Calculated properties

formula & symmetry & functional & result \\
\hline
RuNiAl4 & R-3m & PET-OMat-S (machine-learned potential) & elastic stiffness constant C44 36.24 GPa \\
ScLuO3 & P-3m1 & MACE-MPA-0 (machine-learned potential) & elastic stiffness constant C44 93.36 GPa; ν_VRH 0.389; aggregate compressional wave velocity VP 5.345 km/s; polycrystalline transverse sound velocity 2.280 km/s; Debye characteristic temperature from elastic data 335.6 K \\